Calculated properties

Pd3Tl2SeS (R3m)
functional: PET-OMAD-S (machine-learned potential)
enthalpy of formation: -0.37 eV atom⁻¹

tetragonal SnVTi2(110) surface (P4/mmm, no. 123), 4.7 Å thick film
functional: HSE03
remark: doubtful
E_vac − E_F: 4.41 eV

RhW, (110)-cut slab, slab thickness ca. 8 Å, Miller indices {100} referred to the underlying cubic lattice
functional: GGA-PBEsol
DOS near E_F (about ±0.2 eV): 0.996 states/eV per atom

CuZnGaSe3 (Cm), (010) surface, 7.9 Å film
functional: r²SCAN
electron affinity (EA): 3.69 eV

D024 Pt3Ti (P63/mmc, no. 194), Zn incorporated on the Pt sublattice (Zn_Pt) (site 2 of 2), 1 in every 24 substituted
functional: r²SCAN
DOS near E_F (about ±0.4 eV): 0.539 states/eV per atom

tetragonal Tl2PdBr2Cl4(100) surface (I4/mmm, no. 139), 13.9 Å thick film
functional: HSEsol
electron affinity (EA): 6.07 eV

ScHf2Pt9 (P4/mmm), neutral O interstitial, 24-atom cell, from the pure elements
functional: HSE
remark: doubtful: it includes the strain energy of another functional's geometry
energy of formation: 1.70 eV

monoclinic Pt4Fe3Ti2(001) surface (C2/m, no. 12), 15.3 Å thick film
functional: HISS
calculated E_gap: 0.00 eV

orthorhombic AlAg5La6(100) surface (Cmmm, no. 65), 7.9 Å thick film
functional: r²SCAN
γ_surf: 0.84 J/m2

orthorhombic Rh5LuLaB4 (Fmm2, no. 42)
functional: PET-OMAD-S (machine-learned potential)
bulk modulus B: 182 GPa

hexagonal Cu2Au3Zr3 (P-62m, no. 189), Hf incorporated on the Zr sublattice (Hf_Zr), 1 in every 9 substituted
functional: SG4
DOS near E_F (about ±0.4 eV): 0.894 states/eV per atom

A15 W3Si, neutral vacant Si site (Va_Si), supercell of 32 atoms
functional: r²SCAN
average outward relaxation of the first-neighbor shell around the defect: -0.037 Å
greatest distance moved by any host atom: 0.039 Å

orthorhombic Pt13Fe3 (Amm2, no. 38), neutral vacant Pt site (Va_Pt) (site 1 of 7), 32-atom supercell, Fe-rich conditions
functional: r²SCAN
remark: doubtful: it includes the strain energy of another functional's geometry
energy of formation: 0.76 eV

monoclinic Ni7Nb2(001) surface (C2/m, no. 12), 5.9 Å thick film
functional: r²SCAN
calculated E_gap: 0.00 eV

hexagonal Mo3K2As3 (P-6m2, no. 187), P incorporated on the As sublattice (P_As) (site 1 of 2), 1 in every 12 substituted
functional: LDA
DOS near E_F (about ±0.4 eV): 0.524 states/eV per atom

cubic SnRhZr6 (Pm-3, no. 200), Pt incorporated on the Rh sublattice (Pt_Rh), 1 in every 4 substituted
functional: r2SCAN+SOC
substitutional energy: -1.17 eV

CoO2 (R-3m)
functional: LDA
net magnetic moment μ: 0.25 μB per atom

orthorhombic NiVGe(010) surface (Pnma, no. 62), 3.6 Å thick film
functional: r²SCAN
mean nearest-neighbour (NN) spacing: 2.282 Å
slab thickness between the outermost nuclei: 2.546 Å
shortest nearest-neighbor distance: 2.127 Å

monoclinic InSr (C2/m, no. 12)
functional: WC
DOS near E_F (about ±0.4 eV): 0.354 states/eV per atom

CsSnFBr2 (P21/m), (010) surface, 10.9 Å film
functional: HISS+SOC
valence band maximum below the vacuum level: 5.73 eV

CaBi2O6 (P-31m)
functional: SCAN+rVV10
effective mass of electrons: 0.36 m₀

tetragonal Pd4Pt4Fe (I4/mmm, no. 139), neutral interstitial C (C_i), 27-atom simulation cell, with respect to the elemental phases
functional: MS1
remark: doubtful: it includes the strain energy of another functional's geometry
energy of formation: 2.00 eV

RuPt4Pd3 (I4/mmm), (100) surface, 5.8 Å film
functional: GGA-PBEsol
DOS near E_F (about ±0.2 eV): 1.809 states/eV per atom

TiCo2P2 (P-3m1), (11-20) surface, 5.4 Å film
functional: r²SCAN
mean nearest-neighbour (NN) spacing: 2.188 Å
slab thickness between the outermost nuclei: 3.715 Å
shortest nearest-neighbor distance: 2.081 Å